First-principles data

Calculations on one impact of a neutral 50 eV Ar atom on Si(111) surface terminated by one H per top-layer Si, after replacement of 5.2 per nm² of the H by F (normal incidence, aim point 0.1 Å from the highest-lying Si, line–atom distances 0.10 Å (H, 1.5 Å above top) and 0.10 Å (Si, at top), 0 K slab, at the peak of the force on the projectile) with r2SCAN+rVV10 on r2SCAN geometries (remark: not checked against measurements; one trajectory, not a mean) yield a potential energy referenced to the undisturbed surface and a distant projectile of 12.25 eV.